{"formula": "a-InGaO (In:Ga = 1:5)", "case": "In atom (neighbours O at 2.09, 2.11, 2.17, 2.18 and 2.24 Å; nearest metal Ga at 3.10 Å; 2.15 Å from the defect) at an O vacancy (charge +1; the missing O was bonded to 1 In and 2 Ga; nearest metals Ga at 1.8 Å, Ga at 2.0 Å, In at 2.1 Å, Ga at 3.6 Å and Ga at 3.6 Å)", "xc": "HSE06 on r2SCAN geometries", "remark": "a learned potential made the glass; this form is never the stable one in HSE06", "site-projected s spin magnetisation (PAW sphere) [electrons]": 0.020, "p-orbital spin population in the atom's PAW sphere [electrons]": 0.016, "n_d↑ − n_d↓ in the atom's PAW sphere [electrons]": 0.008}
{"formula": "a-GaZnO (Ga:Zn = 2:1)", "case": "Ga atom (neighbours O at 1.86, 1.88 and 1.91 Å; nearest metal Zn at 2.81 Å; 1.92 Å from the defect) with the most spin in its sphere at an O vacancy (charge +1; the missing O was bonded to 2 Ga and 1 Zn; nearest metals Ga at 1.9 Å, Zn at 2.3 Å, Ga at 2.4 Å, Ga at 2.9 Å and Ga at 3.3 Å)", "xc": "HSE06 on r2SCAN geometries", "remark": "a learned potential made the glass; this form is never the stable one in HSE06", "site-projected s spin magnetisation (PAW sphere) [electrons]": 0.136, "p-orbital spin population in the atom's PAW sphere [electrons]": 0.113, "n_d↑ − n_d↓ in the atom's PAW sphere [electrons]": 0.008}
{"formula": "amorphous InGaZnO4 of low density (4.75 g/cm³)", "case": "O atom (neighbours Ga at 1.90 Å (which has 4 O), In at 2.08 Å (5 O), In at 2.09 Å (4 O); 3.0 Å from the defect) at an O vacancy (charge +1; the missing O was bonded to 1 In and 2 Ga; nearest metals In at 1.7 Å, Ga at 1.8 Å, Ga at 2.3 Å, Ga at 3.2 Å and Ga at 3.6 Å)", "xc": "r²SCAN", "remark": "a learned potential made the glass; this form is never the stable one in HSE06", "site-projected s spin magnetisation (PAW sphere) [electrons]": 0.010, "p-orbital spin population in the atom's PAW sphere [electrons]": 0.048}
{"formula": "amorphous oxide with a metal composition of In:Ga:Zn = 1:3:6", "case": "H atom (neighbours Zn at 1.67 Å (which has 3 O), In at 2.32 Å (5 O); nearest O at 2.72 and 2.74 Å) at an O vacancy holding one H (charge 0; as H on metal; the missing O was bonded to 1 In, 2 Ga and 1 Zn; nearest metals Ga at 1.7 Å, Ga at 1.9 Å, Zn at 1.9 Å, In at 2.6 Å and Ga at 3.2 Å)", "xc": "r²SCAN", "remark": "a learned potential made the glass; this form is never the stable one in HSE06", "site-projected s spin magnetisation (PAW sphere) [electrons]": 0.058}
{"formula": "Ga2O3 in the amorphous state", "case": "Ga atom (neighbours O at 1.87, 1.89, 1.92, 1.94 and 2.06 Å; nearest metal Ga at 2.89 Å; 4.52 Å from the defect) at an O vacancy (charge +1; the missing O was bonded to 2 Ga; nearest metals Ga at 1.9 Å, Ga at 2.9 Å, Ga at 3.1 Å, Ga at 3.4 Å and Ga at 3.5 Å)", "xc": "LAK on r2SCAN geometries", "remark": "a learned potential made the glass; this form is never the stable one in HSE06", "site-projected s spin magnetisation (PAW sphere) [electrons]": 0.002, "p-orbital spin population in the atom's PAW sphere [electrons]": 0.000, "n_d↑ − n_d↓ in the atom's PAW sphere [electrons]": 0.001}
{"formula": "amorphous Ga-Zn oxide (Ga:Zn = 1:2)", "case": "Zn atom (neighbours O at 1.93, 1.95, 1.98 and 2.16 Å; H at 1.85 Å; nearest metal Zn at 2.77 Å; 1.85 Å from the defect) at interstitial H (charge 0; as H on metal; nearest metals Zn at 1.9 Å, Zn at 1.9 Å, Zn at 2.8 Å, Ga at 2.9 Å and Ga at 3.4 Å)", "xc": "r²SCAN", "remark": "a learned potential made the glass; the structure isn't a minimum in HSE06; this form is never the stable one in HSE06", "site-projected s spin magnetisation (PAW sphere) [electrons]": -0.010, "p-orbital spin population in the atom's PAW sphere [electrons]": 0.004, "n_d↑ − n_d↓ in the atom's PAW sphere [electrons]": 0.056}
{"formula": "amorphous In-Ga-Zn oxide (In:Ga:Zn = 1:4:1)", "case": "O atom (neighbours Zn at 1.98 Å (which has 4 O), In at 2.08 Å (5 O), In at 2.14 Å (6 O); 3.71 Å from the defect) at an O vacancy holding one H (charge 0; as H on metal; the missing O was bonded to 3 Ga; nearest metals Ga at 1.8 Å, Ga at 2.0 Å, Ga at 2.3 Å, In at 2.9 Å and Zn at 3.1 Å)", "xc": "r²SCAN", "remark": "a learned potential made the glass; the structure isn't a minimum in HSE06; this form is never the stable one in HSE06", "site-projected s spin magnetisation (PAW sphere) [electrons]": 0.007, "p-orbital spin population in the atom's PAW sphere [electrons]": 0.076}
{"formula": "a-GaZnO (Ga:Zn = 1:1)", "case": "Zn atom (neighbours O at 1.91, 1.91 and 1.93 Å; nearest metal Zn at 2.91 Å; 2.23 Å from the defect) at an O vacancy (charge +1; the missing O was bonded to 2 Ga and 1 Zn; nearest metals Ga at 1.8 Å, Zn at 2.2 Å, Ga at 2.9 Å, Zn at 2.9 Å and Ga at 3.2 Å)", "xc": "LAK on r2SCAN geometries", "remark": "a learned potential made the glass; this form is never the stable one in HSE06", "site-projected s spin magnetisation (PAW sphere) [electrons]": 0.005, "p-orbital spin population in the atom's PAW sphere [electrons]": 0.011, "n_d↑ − n_d↓ in the atom's PAW sphere [electrons]": 0.014}
{"formula": "amorphous oxide with a metal composition of In:Ga:Zn = 2:1:3", "case": "O atom (neighbours Ga at 1.87 Å (which has 4 O), Zn at 2.13 Å (4 O), In at 2.20 Å (5 O), In at 2.26 Å (4 O); 2.77 Å from the defect) at an O vacancy (charge +1; the missing O was bonded to 2 In and 1 Zn; nearest metals In at 2.1 Å, In at 2.3 Å, Zn at 2.3 Å, In at 3.0 Å and In at 3.2 Å)", "xc": "HSE06 on r2SCAN geometries", "remark": "a learned potential made the glass; this form is never the stable one in HSE06", "site-projected s spin magnetisation (PAW sphere) [electrons]": 0.007, "p-orbital spin population in the atom's PAW sphere [electrons]": 0.051}
{"formula": "amorphous oxide with a metal composition of In:Ga:Zn = 1:3:2", "case": "O atom (neighbours Ga at 1.88 Å (which has 4 O), Zn at 2.05 Å (4 O), Zn at 2.10 Å (5 O), Zn at 2.14 Å (5 O); 2.47 Å from the defect) at an O vacancy (charge +1; the missing O was bonded to 3 Ga; nearest metals Ga at 1.7 Å, Ga at 1.7 Å, Zn at 3.1 Å, Ga at 3.3 Å and Zn at 3.3 Å)", "xc": "r²SCAN", "remark": "a learned potential made the glass; this form is never the stable one in HSE06", "site-projected s spin magnetisation (PAW sphere) [electrons]": 0.005, "p-orbital spin population in the atom's PAW sphere [electrons]": 0.050}
{"formula": "amorphous oxide with a metal composition of In:Ga:Zn = 3:2:1", "case": "In atom (neighbours O at 2.02, 2.10, 2.10 and 2.16 Å; nearest metal In at 3.34 Å; 4.11 Å from the defect) at an O vacancy (charge +1; the missing O was bonded to 3 In and 1 Ga; nearest metals In at 1.6 Å, Ga at 2.0 Å, In at 2.5 Å, In at 2.7 Å and Zn at 3.3 Å)", "xc": "HSE06 on r2SCAN geometries", "remark": "a learned potential made the glass; it may ionize in a larger cell; this form is never the stable one in HSE06", "site-projected s spin magnetisation (PAW sphere) [electrons]": 0.018, "p-orbital spin population in the atom's PAW sphere [electrons]": 0.003, "n_d↑ − n_d↓ in the atom's PAW sphere [electrons]": 0.000}
{"formula": "amorphous oxide with a metal composition of In:Ga:Zn = 1:1:4", "case": "H atom (neighbours Zn at 1.64 Å (which has 3 O), Zn at 1.78 Å (4 O); nearest O at 2.73 and 2.73 Å) at an O vacancy holding one H (charge 0; as H on metal; the missing O was bonded to 1 Ga and 2 Zn; nearest metals Ga at 1.8 Å, Zn at 1.9 Å, Zn at 2.1 Å, Zn at 3.2 Å and Zn at 3.2 Å)", "xc": "LAK on r2SCAN geometries", "remark": "a learned potential made the glass; this form is never the stable one in HSE06", "site-projected s spin magnetisation (PAW sphere) [electrons]": 0.020}